Calculated properties

| Compound | Space group | Functional | Result |
|---|---|---|---|
| orthorhombic Mn4Pd5Cu | Pmmm | DFT-r2SCAN | average partial charge on manganese by Bader partitioning 0.81 e; average partial charge on palladium by Bader partitioning -0.67 e; average partial charge on copper by Bader partitioning 0.14 e |
| Li3Tl2NiO6 | C2/m | r²SCAN+U | minimum Ni–O interatomic distance 1.88 angstrom; minimum Li–O interatomic distance 2.00 angstrom; minimum Tl–O interatomic distance 2.21 angstrom |
| monoclinic InCr5Se8 | C2/m | DFT-r2SCAN | effective density of states for holes at T = 300 K 5.2e+19 cm⁻³; energy offset ΔE to the next same-spin valence band 0.12 eV; energy separation between the spin-up and spin-down valence-band maxima 0.31 eV |
| InOF-1 (C16H8In2O10) | - | r²SCAN+rVV10 shifted to the HSE06 gap | threshold energy for direct absorption of 1 per micrometer 4.42 eV; calculated optical absorption onset relative to E_g 0.01 eV; threshold energy for direct absorption of 10 per micrometer 4.53 eV; direct absorption coefficient at 589 nm 0.00 per μm; ideal solar cell efficiency for a 0.5 μm thick absorber with direct absorption only 0.0 % |
| NiRh4Ga5 | P4/mmm | DFT-r2SCAN | CIELAB lightness L* 74; CIELAB red-green coordinate a* -1; b* coordinate in CIELAB colour space 0.00; CIELAB chroma 1 |
| monoclinic CrV2O5 | Cc | r²SCAN+U | magnetic moment per atom 0.8 μB per atom |
| hexagonal Zr3NiRh2Al3 | P-62m | DFT-r2SCAN | minimum Ni–Al interatomic distance 2.45 angstrom; minimum Rh–Al interatomic distance 2.73 angstrom; minimum Zr–Rh interatomic distance 2.76 angstrom |
| orthorhombic Sr2(AsO4)Br | Pbcm | DFT-HSE06 | calculated band gap 5.2 eV |
| V5S4 | I4/m | DFT-r2SCAN | imaginary part of the interband dielectric function at 3 eV 14; imaginary part of the interband dielectric function at 5 eV 5.6 |
| tetragonal Al2SnTe | I-42d | r²SCAN+rVV10 | m* of holes parallel to the (001) plane 0.47 m₀; hole effective mass along [001] 0.54 m₀ |
| orthorhombic Co2Ir | Immm | DFT-r2SCAN | CIELAB lightness L* 84; CIELAB red-green coordinate a* 0.00; b* coordinate in CIELAB colour space 2; CIELAB chroma 2 |
| rhombohedral Sr2Hf7O16 | R-3 | DFT-r2SCAN | Hf 5d electron count per atom (filled states) 1.7; DOS-weighted average of E − E_VBM over occupied Hf 5d states -3.14 eV; O 2p electron count per atom (filled states) 5.0; DOS-weighted average of E − E_VBM over occupied O 2p states -2.09 eV |
| triclinic La5MnOs3O16 | P-1 | r²SCAN+U | EFG V_zz (Mn) -1.19 ×10²¹ V/m²; manganese electric field gradient (EFG) asymmetry parameter 0.79; magnitude of e²qQ/h at the Mn site 9.53 MHz; frequency of the uppermost Mn NQR line 2.61 MHz |
| tetragonal BaWS4 | I4_1/a | r²SCAN+rVV10 | formation energy -1.2 eV atom⁻¹ |
| monoclinic Au4In | C2/m | DFT-r2SCAN | unscreened Drude plasma energy 8.31 eV; minimum Drude plasma frequency over polarization directions 8.24 eV; plasmonic quality factor −ε_1/ε_2 at 633 nm 1.4; solar absorptance α_s (opaque) 21 %; T_vis of a 10 nm film 34 %; hyperbolic window width 0.00 eV |
| hexagonal Ca3IrIn3Sn2 | P-62m | DFT-r2SCAN | Fermi-level density of states g(E_F) in the presence of SOC 0.68 per eV per atom |